{"compound": "gas-phase reaction Sc(SH)3 → Sc(SH)2 + SH", "method": "ωB97M-V//PBE0-D3(BJ)", "remark": "not checked against measurements", "bond dissociation enthalpy at 298 K [kJ/mol]": 377.2, "Gibbs energy of reaction at 298 K and 1 bar [kJ/mol]": 331, "Gibbs energy of reaction at 500 K and 1 bar [kJ/mol]": 299, "Gibbs energy of reaction at 700 K and 1 bar [kJ/mol]": 268}
{"compound": "lone Pt ad-atom on Cu(100)", "method": "r2SCAN+rVV10", "distance to the nearest Cu atom (at its lowest site) [Å]": 2.44, "height above the clean surface's outermost atom (at its lowest site) [Å]": 1.64, "Bader charge (at its lowest site) [e]": -0.56, "magnitude of its Hirshfeld spin moment (at its lowest site) [μB]": 0.00}
{"compound": "adsorbate-free Ag(111) surface", "system": "ordered monolayer of the phosphonic acid C18H39O3P (R-PO(OH)2 → RPO3H* + ½ H2, R = octadecyl), surface density 4.63 molecules per nm², 1 in each cell", "method": "optB88-vdW on rev-vdW-DF2 geometries", "remark": "this kind of calculation missed its lab check; such changes were mostly too negative; noisy by about 0.05 eV", "change in work function on coating [eV]": -0.76}
{"compound": "N₂O on the 2×1 Si(100) surface, each dimer half OH- and half H-terminated, with the OH ends all on one side of the row", "system": "coverage 0.85 per nm², reacted: split into N2 (unbound) and O (on Si), 1 N-O bond opened", "method": "RPBE-D3//r2SCAN+rVV10", "remark": "not checked against measurements; other products may be lower", "reactive adsorption energy from the gas (negative if exothermic) [eV]": -4.40}
{"compound": "amorphous 1:3:6 indium-gallium-zinc oxide", "system": "Zn atom (bonded to 3 O; to 4 O without the defect; 2.49 Å from the defect) at an O vacancy holding two H (charge +2; as one H on metal and a hydroxyl; the missing O was bonded to 1 In, 1 Ga and 1 Zn; nearest metals Ga at 2.1 Å, Zn at 2.5 Å, In at 2.7 Å, Zn at 3.3 Å and Ga at 3.5 Å)", "method": "DFT (r2SCAN)", "remark": "not checked against measurements; a learned potential made the glass; without the cell's charged background, about 0.2 eV higher per unit of positive charge; with the core hole its sign may differ", "initial-state Zn 1s binding-energy shift (relative to its element's mean in the defect-free film) [eV]": 0.94, "initial-state Zn 1s binding-energy shift (relative to the same atom without the defect) [eV]": 0.84}
{"compound": "free-standing monolayer 1T-HfS2 with one S vacancy in the upper face", "system": "laterally periodic 47-atom layer", "method": "r2SCAN+rVV10", "highest filled level relative to the vacuum (upper face) [eV]": -5.13, "lowest empty level relative to the vacuum (upper face) [eV]": -4.97}
{"compound": "Pbcn-phase Hf₀.₅Zr₀.₅O₂ with Al and Ta substituting 3.12% and 3.12% of the cations, respectively", "system": "zero external stress, random alloy modelled by one Hf₁₅Zr₁₅AlTaO₆₄ SQS", "method": "HSE06 on r2SCAN+rVV10 geometries", "remark": "not checked against measurements", "highest filled level relative to the polar Pca21 phase's (aligned at the anions) [eV]": -0.35, "lowest empty level relative to the polar Pca21 phase's (aligned at the anions) [eV]": 0.17}
{"compound": "gas-phase reaction ZnMe(OSiMe3) → ZnMe + OSiMe3", "method": "CCSD(T)//PBE0-D3(BJ)", "remark": "not checked against measurements", "bond dissociation enthalpy at 298 K [kJ/mol]": 470.9}
{"compound": "isolated slab with 8 metal-atom layers built from bulk ferroelectric Pca21 HfO₂ in the (110) orientation", "system": "polar axis along c, each face with 3 extra O in peroxide form per 36 Å² surface cell", "method": "r2SCAN+rVV10", "remark": "not checked against measurements", "mean bond length of O bound to 3 cations (at the face with the lower vacuum level) [Å]": 2.05, "mean Bader charge of O bound to 3 cations (at the face with the lower vacuum level) [e]": -1.29, "mean bond length of peroxide O bound to 1 cation (at the face with the lower vacuum level) [Å]": 2.05, "mean Bader charge of peroxide O bound to 1 cation (at the face with the lower vacuum level) [e]": -0.51, "mean bond length of peroxide O bound to 2 cations (at the face with the lower vacuum level) [Å]": 2.19, "mean Bader charge of peroxide O bound to 2 cations (at the face with the lower vacuum level) [e]": -0.66}
{"compound": "Ti_S in free-standing monolayer 2H-MoS₂", "method": "rev-vdW-DF2", "remark": "such values missed their lab check", "transition level above valence band (+1/0) [eV]": 0.16, "transition level below conduction band (+1/0) [eV]": 1.57, "transition level relative to the vacuum level (+1/0) [eV]": -6.00, "transition level above valence band (0/-1) [eV]": 1.99, "transition level below conduction band (0/-1) [eV]": -0.26, "transition level relative to the vacuum level (0/-1) [eV]": -4.17}
{"compound": "alpha-Al₂O₃", "system": "lanthanum-on-aluminum substitution", "method": "r2SCAN with HSE06 band edges + a polaron self-interaction correction", "zero phonon line (electron capture at charge +1) [eV]": 6.61, "relaxation energy (electron capture at charge +1) [eV]": 1.49, "mean phonon energy (electron capture at charge +1) [meV]": 89, "lower bound on the Huang Rhys factor (electron capture at charge +1)": 16.7, "classical barrier to nonradiative capture (electron capture at charge +1) [eV]": 4.42, "emission width at 300 K (electron capture at charge +1) [eV]": 0.89}
{"compound": "Σ13 (431)[-111] symmetric tilt grain boundary in L12 Al3Sc", "method": "LAK + Landauer transport", "remark": "the same calculation in r2SCAN missed its lab check on pure metals' clean boundaries", "specific resistance [fΩ m²]": 1.81, "mean electron reflection probability [%]": 50.7, "Landauer conductance per area [×10¹⁵ S/m²]": 0.2795}
{"compound": "surface dissociation step CH₃N(C)CH₂CH₂N(C)CH₃* + * → CH₃N(C)CH₂CH₂N(C)CH₂* + H* on Al/Co-terminated CoAl(110)", "method": "rev-vdW-DF2", "C-H distance in the transition state (breaking bond) [Å]": 1.46, "magnitude of the transition state's imaginary frequency (rigid slab) [cm-1]": 965, "net Bader charge on the adsorbate in the transition state [e]": -1.60, "zero-point correction to the forward barrier [eV]": -0.16}
{"compound": "gaseous InMe3(OMe2)", "system": "name: (dimethyl ether)trimethylindium", "method": "ωB97X-D3(BJ)", "Hirshfeld charge on the In atom [e]": 0.50, "Hirshfeld charge on each methyl ligand [e]": -0.23, "Hirshfeld charge on the dimethyl ether ligand [e]": 0.20}
{"compound": "a-InGaZnO (In:Ga:Zn = 2:1:1) with one O atom replaced by N", "system": "on a threefold-coordinated O site with Ga (1.83, 1.84 Å) and Zn (2.03 Å) neighbors in the pristine host", "method": "HISS", "remark": "a learned potential made the glass; not checked against measurements, and a related check on crystals missed; a single hole may be bound too weakly; one site in one model", "effective correlation energy U [eV]": -0.04}
{"compound": "AlCl3 adsorbed on bare β-Mo2N(001)", "system": "coverage 0.69 per nm², intact", "method": "rev-vdW-DF2", "remark": "the same calculation in r2SCAN+rVV10 missed its lab check; counts from the monomer, though the vapour can be largely dimers; the surface is metastable, as it has a lower form", "adsorption energy (negative if bound) [eV]": -2.97}
{"compound": "the gas-phase ligand exchange SiCl(CH3)3 + Zn(C2H5)2 → SiCl(CH2CH3)(CH3)2 + Zn(C2H5)(CH3)", "method": "ωB97M-V//ωB97X-D3(BJ)", "remark": "not checked against measurements", "reaction enthalpy at 298 K [kJ/mol]": -11.3, "Gibbs energy of reaction at 100 °C and 1 bar [kJ/mol]": -17.0, "Gibbs energy of reaction at 200 °C and 1 bar [kJ/mol]": -18.3, "Gibbs energy of reaction at 300 °C and 1 bar [kJ/mol]": -19.6, "Gibbs energy of reaction at 400 °C and 1 bar [kJ/mol]": -20.9}
{"compound": "amorphous ternary oxide containing gallium and zinc in a mole ratio of 1 to 5", "system": "O atom (bonded to 1 Ga and 3 Zn; 3.27 Å from the defect) at an O vacancy holding two H (charge 0; as two H on metals; the missing O was bonded to 2 Ga and 1 Zn; nearest metals Ga at 1.7 Å, Zn at 1.9 Å, Ga at 2.9 Å, Zn at 3.4 Å and Zn at 3.6 Å)", "method": "LAK on r2SCAN geometries", "remark": "such values missed their lab check; a learned potential made the glass; includes a lasting rearrangement of the glass", "quadrupole coupling C_Q of ¹⁷O [MHz]": -1.98}
{"compound": "Si-substituted Hf₀.₅Zr₀.₅O₂ with the tetragonal P42/nmc structure and an Si cation fraction of 6.25%", "system": "zero external stress, random alloy modelled by one Hf₁₅Zr₁₅Si₂O₆₄ SQS", "method": "DFT (r2SCAN)", "remark": "the same calculation in r2SCAN+rVV10 missed its lab check; the tetragonal cell is distorted, and is tetragonal only on average", "energy relative to the polar Pca21 phase [meV per formula unit]": -19.6}
{"compound": "P substituting for Cu at the Σ5 (310)[001] symmetric tilt grain boundary in θ-CuAl2", "system": "one solute atom per 0.91 nm²", "method": "DFT-PBEsol", "remark": "not checked against measurements", "Rice-Wang change in the work of separation per solute atom (negative if embrittling) (solute left where the cleavage finds it) [eV]": -0.64}
{"compound": "gaseous AsOBr2", "system": "name: dibromooxoarsenic", "method": "B2GP-PLYP-D3(BJ)//ωB97X-D3(BJ)", "remark": "not checked against measurements", "vertical ionization energy [eV]": 10.33, "adiabatic ionization energy (the cation is rearranged) [eV]": 8.90, "vertical electron affinity [eV]": 3.72, "adiabatic electron affinity [eV]": 4.34, "anion vertical detachment energy [eV]": 4.76}
{"compound": "H transfer from adsorbed acac to the Co(0001) surface to form adsorbed CH₃C(O)CHC(CH₂)O", "system": "acac: acetylacetonate", "method": "rev-vdW-DF2", "C-H distance in the transition state (breaking bond) [Å]": 1.54, "magnitude of the transition state's imaginary frequency (rigid slab) [cm-1]": 992, "net Bader charge on the adsorbate in the transition state [e]": -1.22, "zero-point correction to the forward barrier [eV]": -0.16}
{"compound": "reaction Ru(dmpd)2* → Ru(CH3C(CH)CHC(CH2)CH3)(dmpd)* + H* on Ru(0001) precovered with 3.8 NH per nm²", "system": "1.59 nm² cell, dmpd: 2,4-dimethylpentadienyl", "method": "RPBE//rev-vdW-DF2", "remark": "the barrier may be too low, as DFT didn't follow the whole path; any barrier to entering the layer is left out", "energy of the transition state relative to the gas-phase reactant [eV]": 2.67}
{"compound": "a shorted capacitor of wurtzite AlN (0001) between Ir(111) electrodes", "system": "8 cation planes thick, fcc Ir strained to fit the film, abrupt single-domain model", "method": "TASK on r2SCAN+rVV10 geometries", "remark": "the same calculation in HSE06 missed its lab check", "electron barrier (interface that the polarization points away from) [eV]": 4.12, "electron barrier (interface that the polarization points toward) [eV]": 4.33, "hole barrier (interface that the polarization points away from) [eV]": 1.89, "hole barrier (interface that the polarization points toward) [eV]": 1.68}